First-principles data

- platinum disulfide, point defect Fe_Pt in a sheet, with 8.33% iron: DFT (PBEsol) vacuum work function 5.77 eV
- Sc3HfSn2C2(11-20) surface [P3m1, No. 156], 6.7 Å thick film: HSE06 hybrid DFT vacuum work function 2.92 eV
- ZrTiSn, thin film exposing the (001) face, roughly 8 angstroms thick, using the ordered phase's crystallographic axes, outermost tin atoms replaced by gallium: r2SCAN meta-GGA vacuum work function 3.32 eV
- ScPdIn2(001) surface [Cmcm, No. 63], 10.9 Å thick film: r2SCAN meta-GGA (remark: doubtful: the differences between the cells may be largely numerical noise or rounding) vacuum work function 4.03 eV
- SrPdCuAsSb(100) surface [P4/nmm, No. 129], 9.0 Å thick film: vdW-DF3-opt1 vacuum work function 4.20 eV
- Fe5PtPdNi3 [Amm2], (010) surface, 7.2 Å film: SOGGA vacuum work function 4.71 eV
- HfNbCS(11-20) surface [P-6m2, No. 187], 5.0 Å thick film: HISS vacuum work function 3.61 eV
- NdNi2P2(100) surface [I4/mmm, No. 139], 3.9 Å thick film: r2SCAN meta-GGA vacuum work function 3.49 eV
- Co2CuAl3(110) surface [P4/mmm, No. 123], 6.0 Å thick film: SOGGA vacuum work function 4.79 eV
- VPd(100) surface [P4/nmm, No. 129], 4.6 Å thick film: r2SCAN meta-GGA vacuum work function 4.17 eV
- LaPdAg2In4(10-10) surface [R-3m, No. 166], 4.0 Å thick film: r2SCAN meta-GGA vacuum work function 3.90 eV
- Pt2Au2Cu3 [P-1], (010) surface, 10.7 Å film: DFT (PBEsol) vacuum work function 5.25 eV
- Mg2NbPd3(110) surface [P4/mmm, No. 123], 10.3 Å thick film: r2SCAN+D3(BJ)-ATM vacuum work function 4.14 eV
- Rh3GeBi2(100) surface [Cmc21, No. 36], 11.6 Å thick film: r2SCAN meta-GGA vacuum work function 4.34 eV
- HfRhNiZn(100) surface [I-4m2, No. 119], 6.0 Å thick film: r2SCAN meta-GGA vacuum work function 4.17 eV
- CoNiAs(110) surface [F-43m, No. 216], 7.6 Å thick film: r2SCAN+rVV10 vacuum work function 4.81 eV
- TiTaSn, thin film exposing the (001) face, around 7 angstroms thick, outermost tin swapped out for lead: DFT (PBEsol) vacuum work function 3.99 eV
- HfGeTe(100) surface [P4/nmm, No. 129], 7.7 Å thick film: rev-vdW-DF2 vacuum work function 4.49 eV
- U2Ir2Sn(100) surface [P4/mbm, No. 127], 7.6 Å thick film: r2SCAN meta-GGA (remark: doubtful) vacuum work function 3.28 eV
- RuIr2Co2 [R-3m], (10-11) surface, 9.1 Å film: r2SCAN+rVV10 vacuum work function 4.99 eV
- ScHfAg(001) surface [Pnma, No. 62], 18.1 Å thick film: HSE03 vacuum work function 3.75 eV
- CaCuO2(001) surface [Cmcm, No. 63], 5.7 Å thick film: r2SCAN meta-GGA vacuum work function 3.63 eV
- CuZnAs(0001) surface [P-3m1, No. 164], 14.4 Å thick film: DFT (PBEsol) vacuum work function 5.03 eV
- LuNi, (010) film, about 8 Å thick, with La for the outermost Lu: r2SCAN meta-GGA vacuum work function 2.75 eV
- Ag8Sn [I4/mmm], (001) surface, 4.1 Å film: r2SCAN meta-GGA (remark: doubtful) vacuum work function 4.21 eV
- Zr3Au3Cu2(10-10) surface [P-62m, No. 189], 11.9 Å thick film: DFT (PBEsol) vacuum work function 4.54 eV
- Ir2Rh [I41/amd], (001) surface, 5.7 Å film: HSE06 hybrid DFT vacuum work function 5.08 eV
- molybdenum, thin film exposing the (001) face, around 8 angstroms thick, outermost molybdenum swapped out for niobium: HSE06 hybrid DFT vacuum work function 3.83 eV
- IrPd5 [P-6m2], (11-20) surface, 4.1 Å film: DFT (PBEsol) vacuum work function 4.85 eV
- ZrTiSi(001) surface [I4/mmm, No. 139], 22.0 Å thick film: DFT-LDA vacuum work function 3.56 eV
- TaAu5(110) surface [P4/mmm, No. 123], 8.2 Å thick film: DFT-LDA vacuum work function 4.90 eV
- ScNi3Ga2(10-10) surface [P63/mmc, No. 194], 7.0 Å thick film: r2SCAN+rVV10 vacuum work function 4.64 eV